With r2SCAN+rVV10, we obtain for the orthorhombic TeF6 (001) surface a surface energy of 0.14 J/m2.

With r²SCAN, we obtain for the (01-12) surface of LaYO2 (space group R-3m) a surface energy of 0.72 J/m2.

Calculations on the ScFe3Si2 (21-32) surface (space group #191) with r²SCAN yield a surface energy of 2.24 J/m2.

Calculations on the Zr2Co (312) surface (space group #140) with r²SCAN yield a surface energy of 1.91 J/m2.

With r2SCAN+rVV10, we obtain for the ordered CdSn0.5Si0.5As2 (121) surface (space group #82) a surface energy of 0.82 J/m2.

With r²SCAN, we obtain for the Cu2SnBr6 (10-11) surface (space group #148) a surface energy of 0.09 J/m2.

Calculations on the La3BiO6 (111) surface (space group #199) with r²SCAN yield a surface energy of 0.66 J/m2.

Calculations on the (11-20) surface of MgNi2F6 (space group P-31m) with r2SCAN+U yield a surface energy of 0.84 J/m2.

Calculations on the Sc2BiP (10-12) surface (space group #194) with r2SCAN+rVV10 yield a surface energy of 1.20 J/m2.

Calculations on the (011) surface of NaBa4Cd3 (space group Pmmm) with r²SCAN yield a surface energy of 0.43 J/m2.

Calculations on the perovskite CaTcO3 (100) surface with r²SCAN yield a surface energy of 1.61 J/m2.

Calculations on the Sc4SbS3 (10-12) surface (space group #194) with r2SCAN+rVV10 yield a surface energy of 1.09 J/m2.

With r²SCAN, we obtain for the ordered BeSn0.5Si0.5As2 (100) surface (space group #82) a surface energy of 0.95 J/m2.

With r2SCAN+rVV10, we obtain for the SrNiAs2 (111) surface (space group #63) (no spin) a surface energy of 0.88 J/m2.

With r²SCAN, we obtain for the (211) surface of Ba6Sr2Ni (space group Fm-3m) (remark: perhaps lowered by a distortion) a surface energy of 0.35 J/m2.

With r2SCAN+rVV10, we obtain for the (120) surface of Ca5In2Sb6 (space group Pbam) a surface energy of 0.80 J/m2.

Calculations on the Tc8Rh (411) surface (space group #139) with r²SCAN yield a surface energy of 2.67 J/m2.

Calculations on the (11-21) surface of Sc3AgGa2 (space group P-3m1) with r²SCAN yield a surface energy of 1.40 J/m2.

With r²SCAN, we obtain for the (010) surface of LaYO2(O2) (space group Cm) a surface energy of 1.13 J/m2.

Calculations on the A15 Zr3Au (221) surface with r²SCAN yield a surface energy of 1.90 J/m2.

Calculations on the (102) surface of Hg2GeSiAs4 (space group I-4) with r2SCAN+rVV10 yield a surface energy of 0.67 J/m2.

Calculations on the Zr4GaN2 (001) surface (space group #63) with r²SCAN yield a surface energy of 2.05 J/m2.

Calculations on the Er3Au3Sb4 (111) surface (space group #220) with r2SCAN+rVV10 (remark: may be polar) yield a surface energy of 1.21 J/m2.

Calculations on the AgPtPS2 (130) surface (space group #36) with r2SCAN+rVV10 yield a surface energy of 0.95 J/m2.

With r²SCAN, we obtain for the C40 NbSi2 (11-22) surface (space group #180) a surface energy of 2.22 J/m2.

With r2SCAN+rVV10, we obtain for the W5N6 (11-24) surface (space group #193) a surface energy of 3.15 J/m2.

Calculations on the Rb2Mn3O4 (010) surface (space group #15) with r²SCAN yield a surface energy of 0.46 J/m2.

With r2SCAN+rVV10, we obtain for the SrP2 (21-1) surface (space group #14) a surface energy of 0.79 J/m2.

With r2SCAN+rVV10, we obtain for the Sr2AlSbO6 (110) surface (space group #87) a surface energy of 1.62 J/m2.

Calculations on the YBi3O6 (10-10) surface (space group #148) with r²SCAN (remark: perhaps lowered by a distortion) yield a surface energy of 0.38 J/m2.

Calculations on the Ag2GaBS4 (110) surface (space group #82) with r²SCAN yield a surface energy of 0.70 J/m2.

Calculations on the B2 OsAl (221) surface with r²SCAN yield a surface energy of 2.74 J/m2.